First-principles data

| Formula | Space group | Case | Functional | Electron work function [eV] |
|---|---|---|---|---|
| Bi₃Zr₂Lu₃(112̄2) slab | P6₃/mcm | - | r2SCAN+rVV10 | 3.5 |
| SnNiLi(210) slab | F4̄3m | no spin | r²SCAN | 3.5 |
| Os₃GdNaSi₃(001) slab | P4/nmm | - | r²SCAN | 1.9 |
| CuMgGe(112) slab | P4/nmm | - | r²SCAN | 4.3 |
| CoNi7 | Fm-3m | (110) surface | r²SCAN | 4.5 |
| RhCr₂O₆(010) slab | Cmmm | - | r²SCAN | 6.1 |
| Ni₅Si₄(210) slab | P2₁/m | no spin | r²SCAN | 4.7 |
| Ba2ThTaO6 | I4/m | (001) surface | r²SCAN | 2.1 |
| Cu₂Mg₃(102̄) slab | C2/m | - | LDA | 3.5 |
| PbPd₅RhMg₅(001) slab | I4̄m2 | - | r²SCAN | 3.8 |
| LaPaC2 | R-3m | (01-18) surface | r2SCAN+rVV10 | 2.4 |
| Mn2FeN3 | P-3m1 | (01-11) surface | r²SCAN | 4.7 |
| LaSi₂(310) slab | P4₃32 | - | r²SCAN | 3.4 |
| OsWNb₃(112̄6) slab | R3̄m | - | r²SCAN | 3.9 |
| TaZr₂C₂Sb₂(0001) slab | R3̄m | - | r²SCAN | 4.8 |
| Zr2Ge3 | Pmmn | (113) surface | r²SCAN | 4.2 |